DFT results

4H-SiC (P63mc), vacancy of Si, 4H polytype, charge -3, spin 1/2, on the quasi-cubic site of Si, about Cs symmetry, nucleus: C with 3 Si at 1.78 to 1.79 Å, 3.39 Å from the atom with the most spin, mean of 2 alike by PBEsol on HSE06 geometries (remark: a mean over unlike nuclei or directions) → A_iso(¹³C) 14.7 MHz, dipolar part of the ¹³C hyperfine interaction, (A∥ − A_iso)/2 9.49 MHz, Voronoi atomic spin population ρ 0.107 electrons
cubic diamond (C), substitutional B dopant adjacent to the vacancy (B_C–V_C), charge 0, spin 1/2, about Cs symmetry, nucleus: C with 4 C at 1.54 to 1.56 Å, 2.44 Å from the atom with the most spin, mean of 2 alike, the lower in isotropic coupling's size of 2 such by HSE06 (remark: may be spin-contaminated) → A_iso(¹³C) 24.3 MHz, dipolar part of the ¹³C hyperfine interaction, (A∥ − A_iso)/2 3.89 MHz, Voronoi atomic spin population ρ 0.029 electrons, spin-up minus spin-down s occupation in the atom's PAW sphere 0.004 electrons, local p-channel spin population (PAW-sphere projection) 0.018 electrons